Simulation summary

compound & case & functional & remark & result \\
\hline
elementary step Si$_2$H$_6$(ads) + F(ads) → SiH$_3$SiH$_2$(ads) + HF(ads) on C54-TiSi$_2$(131) (Si/Ti termination, axes a < b < c) & - & r²SCAN+rVV10//rev-vdW-DF2 & the same calculation in rev-vdW-DF2 missed its lab check & activation barrier from the separately adsorbed reactants 2.20 eV \\
reaction Ir(acac)(CO)2* + O* → Ir(acac)(CO)* + CO2* on Ir(211) precovered with 7.7 O per nm² & 1.82 nm² cell, acac: acetylacetonate & r²SCAN+rVV10//rev-vdW-DF2 & the same calculation in rev-vdW-DF2 missed its lab check on clean surfaces' barriers; an adsorbed state may be short-lived; it may split as it lands; the path may rise further; only an estimate, as no saddle converged & activation barrier from the separately adsorbed reactants 0.91 eV \\
the reaction cyclo[C(CHCH2)CHCHCHCH]* + O* → cyclo[C(CHCH)CHCHCHCH]* + OH* on Rh(100) & - & rev-vdW-DF2 & this method missed its lab check & activation barrier from the separately adsorbed reactants 1.22 eV \\
reaction AlH$_2$* + CuI* → AlH$_2$I* + Cu* on Al/Cu-terminated η2-CuAl(001) (axes b < c < a) & - & RPBE//rev-vdW-DF2 & the saddle is only one stage's, and another may be higher; DFT didn't follow the whole path & activation barrier from the separately adsorbed reactants 0.45 eV \\
NH$_3$(a) + I(a) → NH$_2$(a) + HI(a) on Ni$_2$Al$_3$(10$\bar{1}$1) (Al-terminated) & - & rev-vdW-DF2 & this method missed its lab check; the path's real top is probably higher; only an estimate, as no saddle converged & activation barrier from the separately adsorbed reactants 2.01 eV \\
reaction Mo(CH$_3$)Cl$_3$* + H* → MoCl$_3$* + CH$_4$* on the Mo(111) surface & - & r²SCAN+rVV10//rev-vdW-DF2 & the same calculation in rev-vdW-DF2 missed its lab check; only an estimate, as no saddle converged; further bonds break past the saddle & activation barrier from the separately adsorbed reactants 0.90 eV \\
reaction Co(tmeda)Cl2* + Si(CH3)3* → Co(tmeda)Cl* + SiCl(CH3)3* on Co(0001) & tmeda: tetramethylethylenediamine & RPBE//rev-vdW-DF2 & a bond is so stretched that an adsorbate may be little more than its pieces; the barrier may be far too high, as the path may not begin at the reactant's lowest pose; the path may not begin at the reactant's pose; only an estimate, as no saddle converged & activation barrier from the separately adsorbed reactants 1.84 eV \\
elementary step Al(CH$_3$)$_2$ClI(ads) + Cu(ads) → Al(CH$_3$)ClI(ads) + Cu(CH$_3$)(ads) on θ-CuAl$_2$(101) (Al/Cu termination) & - & RPBE//rev-vdW-DF2 & - & activation barrier from the separately adsorbed reactants 1.40 eV \\
cyclo[CH$_2$CH$_2$CHCHCH$_2$CHCHCH](ads) + O(ads) → cyclo[CCHCH$_2$CH$_2$CHCHCH$_2$CH](ads) + OH(ads) on Pt(111) & - & RPBE//rev-vdW-DF2 & - & activation barrier from the separately adsorbed reactants 1.62 eV \\
surface step MoF$_6$* + H* → MoF$_5$* + HF* on the Si-terminated Mo$_3$Si(110) surface carrying 14.8 preadsorbed H per nm² & simulation cell of 1.35 nm² in the surface plane & optB88-vdW//rev-vdW-DF2 & the same calculation in rev-vdW-DF2 missed its lab check on clean surfaces' barriers; the layer rearranges into a higher form than its reference, and a lower one may exist & activation barrier from the separately adsorbed reactants 2.02 eV; energy of the transition state less that on the clean surface, both relative to the gas 0.42 eV \\
the reaction SiI* + H* → HI* + Si* on Si-terminated HfSi(210) (axes b < c < a) & - & rev-vdW-DF2 & this method missed its lab check; the path's real top is probably higher; only an estimate, as no saddle converged & activation barrier from the separately adsorbed reactants 1.19 eV \\
ZrBr$_4$* + AlH$_2$* → AlH$_2$Br* + ZrBr$_3$* over Al-terminated ZrAl$_3$(110) in the D0_23 structure & - & rev-vdW-DF2 & this method missed its lab check & activation barrier from the separately adsorbed reactants 0.42 eV \\
reaction Ru(EtCp)(dmpd)* + O* → Ru(cyclo[C(CH2CH3)CCHCHCH])(dmpd)* + OH* on Ru(10-15) precovered with 5.9 O per nm² & 1.69 nm² cell, dmpd: 2,4-dimethylpentadienyl & optB88-vdW//rev-vdW-DF2 & the same calculation in rev-vdW-DF2 missed its lab check on clean surfaces' barriers; the layer rearranges into a higher form than its reference, and a lower one may exist; the barrier may be far too high, as the path may not begin at the reactant's lowest pose; the search may have missed a lower arrangement of the layer & activation barrier from the separately adsorbed reactants 1.99 eV \\
the reaction RuCl2(CO)3* + AlCl2* → RuCl(CO)3* + AlCl3* on Al/Ru-terminated RuAl(110) & - & r²SCAN+rVV10//rev-vdW-DF2 & the same calculation in rev-vdW-DF2 missed its lab check; the saddle has no imaginary mode on a rigid slab; the slab's lower magnetic state isn't used & activation barrier from the separately adsorbed reactants 0.44 eV \\
reaction W(CH$_3$)$_6$* + O* → W(CH$_2$)(CH$_3$)$_5$* + OH* on the W(110) surface & - & RPBE//rev-vdW-DF2 & - & activation barrier from the separately adsorbed reactants 1.36 eV \\
the reaction H2* + Cl* → HCl* + H* on Al/Sc-terminated Al3Sc(111) precovered with 8.6 Cl per nm² & 1.16 nm² cell & RPBE//rev-vdW-DF2 & - & activation barrier from the separately adsorbed reactants 1.43 eV; reverse activation barrier from the separately adsorbed products 0.87 eV \\
reaction Ta((CH3)3CN)(N(CH3)2)2N* + H* → Ta((CH3)3CN)(N(CH3)2)N* + HN(CH3)2* on N-terminated ε-TaN(10-11) & - & r²SCAN+rVV10//rev-vdW-DF2 & the same calculation in rev-vdW-DF2 missed its lab check & activation barrier from the separately adsorbed reactants 1.83 eV \\
reaction Hf(N(CH3)2)2(NH2)(Cp)* + H* → Hf(N(CH3)2)(NH2)(Cp)* + HN(CH3)2* on Hf/N-terminated HfN(100) & - & r²SCAN+rVV10//rev-vdW-DF2 & the same calculation in rev-vdW-DF2 missed its lab check; a much lower path may exist & activation barrier from the separately adsorbed reactants 2.24 eV \\
surface step Si$_3$H$_8$* + Cl* → SiH$_3$SiH$_2$SiH$_2$* + HCl* on the Si-terminated CoSi$_2$(111) surface carrying 9.0 preadsorbed Cl per nm² & simulation cell of 1.12 nm² in the surface plane & RPBE//rev-vdW-DF2 & the surface itself rearranges; the layer rearranges into a higher form than its reference, and a lower one may exist; the barrier may be too high, as the path starts above the reactants' lowest state; may include a further rebuilding of the surface; a lower path may have been missed; only an estimate, as no saddle converged & activation barrier from the separately adsorbed reactants 4.68 eV; reverse activation barrier from the separately adsorbed products 3.35 eV \\
MoF$_5$* + H* → MoF$_4$* + HF* step on the (110) facet of tetragonal-phase MoSi$_2$ with Mo/Si termination & - & optB88-vdW//rev-vdW-DF2 & the same calculation in rev-vdW-DF2 missed its lab check & activation barrier from the separately adsorbed reactants 1.55 eV \\
reaction TiCpCl3* + Si* → TiCpCl2* + SiCl* on Si-terminated TiSi(210) (axes b < c < a) & - & optB88-vdW//rev-vdW-DF2 & the same calculation in rev-vdW-DF2 missed its lab check; the saddle is only one stage's, and another may be higher; DFT didn't follow the whole path & activation barrier from the separately adsorbed reactants 0.63 eV \\
elementary step MoF$_5$* + H* → MoF$_4$* + HF* on β-Mo$_2$N(001) with mixed Mo/N termination & - & r²SCAN+rVV10//rev-vdW-DF2 & the same calculation in rev-vdW-DF2 missed its lab check; may include the slab's own magnetism; the path's real top is probably higher; only an estimate, as no saddle converged & activation barrier from the separately adsorbed reactants 1.88 eV \\